DFT results

formula, case, method, remark, "core-level C 1s binding energy (from the vacuum level of the adsorbate-free surface, calibrated to one measured line) [eV]"
"hydroxylated monoclinic ZrO2(-111), with 4.5 bridging OH per nm²", "C atom (bonded to H, O and 2 C) of intact adsorbed iPrOH, coverage 0.75 per nm²", HSE06 ΔSCF on r²SCAN+rVV10 geometries, "its lab check passed, but had no case like this; a bond of the surface opens", 291.44